Benzenethiol adsorbed on clean (110) surface of tungsten (1.13 nm² cell) was studied in r²SCAN+rVV10, where its shortest distance from the molecule's S to the surface's W equals 2.41 Å, its shortest distance from the molecule's C to the surface's W equals 2.18 Å, its elongation of the molecule's most stretched C-C bond on adsorption equals 6 % and its net Bader charge of the adsorbed molecule equals -1.49 e.